densified a-SiO₂, one H2 molecule, closest guest–host pair H···O at 2.16 Å, in one cell's bottleneck, bounded by a ring of 10 Si plus 10 O and centred 1.84 Å from the nearest atom of the glass without the guest; r²SCAN on r²SCAN+rVV10 geometries (remark: not checked against measurements; the glass is a bond-switching model); overall permeation barrier along the optimal minimum-energy path (MEP) through the glass, referenced to the isolated gas species: 0.82 eV; diffusion barrier (highest point on the lowest-barrier path through the glass, relative to the lowest-energy site): 0.81 eV